tetragonal Sr2Cu4SnSb3 (P-4m2) | DFT-r2SCAN | spectral reflectance R(λ) at 450 nm 46 % | spectral reflectance R(λ) at 550 nm 39 % | spectral reflectance R(λ) at 633 nm 33 % | spectral reflectance R(λ) at 650 nm 33 %
tetragonal tungsten digermanide (I4/mmm) | DFT-r2SCAN | spectral reflectance R(λ) at 450 nm 59 % | spectral reflectance R(λ) at 550 nm 56 % | spectral reflectance R(λ) at 633 nm 57 % | spectral reflectance R(λ) at 650 nm 58 %
ZrRhCu2 (I-4m2) | DFT-r2SCAN | spectral reflectance R(λ) at 450 nm 55 % | spectral reflectance R(λ) at 550 nm 57 % | spectral reflectance R(λ) at 633 nm 55 % | spectral reflectance R(λ) at 650 nm 55 %
tetragonal LaNiRhGe2 (P4/nmm) | DFT-r2SCAN | spectral reflectance R(λ) at 450 nm 45 % | spectral reflectance R(λ) at 550 nm 53 % | spectral reflectance R(λ) at 633 nm 48 % | spectral reflectance R(λ) at 650 nm 47 %